DFT results

formula & symmetry & theory & remark & result \\
\hline
RbZn$_4$P$_2$As & No. 123 & r²SCAN & without LO-TO splitting & top zone-centre optical mode 313 cm-1 \\
LaS$_2$ & No. 12 & HSE06 & - & min. optical phonon freq. at Γ (imag. as negative) 70.91 cm-1 \\